DFT results

HoAgO2 (R-3m, rhombohedral) by r2SCAN => density 7.81 g/cc, energy relative to competing phases -2 meV/atom
MnFeF6 (C2/c) by r²SCAN+U => largest altermagnetic splitting between spin-up and spin-down bands 0.22 eV, energy of the lowest non-altermagnetic order relative to the lowest altermagnetic order 1.9 meV per magnetic atom
Sc4MgSi2 (Pbcm, orthorhombic) by r2SCAN => density 2.98 g/cc, energy relative to competing phases 49 meV/atom, cohesive energy 4.46 eV/atom, DOS at the Fermi level 0.73 per eV per atom
BaCrHfO6 (P-421m, tetragonal) by r2SCAN => density 5.56 g/cc, energy relative to competing phases 183 meV/atom, cohesive energy 6.02 eV/atom
Bi6IrO12 (R-3, rhombohedral) by r2SCAN => net magnetisation per magnetic atom with non-collinear spins allowed 0.00 μB
OsSe6 (C2/c, monoclinic) by r²SCAN+rVV10 => density 6.51 g/cc, energy relative to competing phases 95 meV/atom, cohesive energy 3.57 eV/atom, DOS at the Fermi level 0.06 per eV per atom
CuMn2InO4 (P-3m1, trigonal) by r²SCAN+U => calculated electronic band gap 0.72 eV
Pt3RhO5 (Pm, monoclinic) by r2SCAN => maximum magnetic moment on an individual atom 0.63 μB, spontaneous magnetization 0.00 T, absolute DOS spin polarization at E_F 0.00 %, energy advantage of parallel spin alignment over the best alternative arrangement -18 meV per magnetic atom